Calculated properties

Zn6SeSTe4 (C222, No. 21) / PBE / Se–neighbour distance averaged over the 4 closest atoms 2.545 angstrom
PtNi3Al4 (P4/mmm), (110) surface, 10.2 Å film / PET-OMat-S (machine-learned potential) / surface energy per unit area 1.41 J/m²
In2Ag3Au3 (P2, No. 3), neutral antisite Ag on the Au sublattice (Ag_Au) (next to 6 Ag and 6 Au), 32-site supercell / r2SCAN+D3(BJ) / density of states within about 0.4 eV of the Fermi energy 0.276 states/eV per atom
CoB (Pnma, No. 62), (001) slab, film 7.8 angstroms in thickness / PBE / average nearest-neighbor distance 1.911 angstrom / geometric slab thickness excluding atomic radii 6.612 angstrom / smallest interatomic separation 1.724 angstrom
FeBi2ScO6 (R3, No. 146), Pb at the Bi position (Pb_Bi) (site 1 of 2), 1 of 6 replaced / LDA / net spin magnetization integrated over the cell 14 Bohr magnetons / maximum local spin moment 4.085 Bohr magnetons
Al2GaPAs2 (Imm2, No. 44), (010) slab, film 18.0 angstroms in thickness / PBE+SOC / CBM depth below vacuum 4.22 eV
NiTiSi2 (Pmn2_1, No. 31), (100) slab, film 9.5 angstroms in thickness / r2SCAN+rVV10 / density of states within about 0.2 eV of the Fermi energy 0.440 states/eV per atom
GaInSeTe (R3m, No. 160), ultrathin sheet, number of layers: 1 / HSE06@PBE (remark: doubtful) / E_vac − E_VBM 5.24 eV
ordered AlP0.4As0.6 (I-4m2, No. 119) / PBEsol / E_f -0.48 eV/atom
K2HCl (R-3m, No. 166), neutral vacancy on the H sublattice (V_H), 28-site supercell / PBE / net spin magnetization integrated over the cell 1.003 Bohr magnetons / maximum local spin moment 0.012 Bohr magnetons
AlW3C2 (P6_3/mmc, No. 194), Cr at the W position (Cr_W) (3-fold site), 16.7% Cr doping / WC / density of states within about 0.4 eV of the Fermi energy 0.670 states/eV per atom
LuScY2O6 (Cm) / HSE06 / theoretical band-gap energy 5.65 eV
YOI, N at the O position (N_O) in a sheet, 1 of 8 replaced / PBE / work function Φ 6.33 eV
SiO2 (C2, No. 5), neutral vacancy on the Si sublattice (V_Si) (site 2 of 3), 24-site supercell / PBE+D3 / theoretical max. energy gap near EF 4.372 eV / theoretical energy gap between occupied and unoccupied states 0.038 eV; vs lab value: undoped SiO2 (α-quartz, P3121): band gap = 8.9 eV
AuRb (Pm-3m, No. 221), neutral vacancy on the Au sublattice (V_Au), 32-atom host supercell, Rb-rich regime / PBEsol / ΔEf -0.40 eV
chalcopyrite InCuSe2, (110) slab, film 4.1 angstroms in thickness / PBEsol / CBM depth below vacuum 4.02 eV; vs lab value: InCuSe2 (chalcopyrite, I-42d): electron affinity = 4.58 eV (300 K)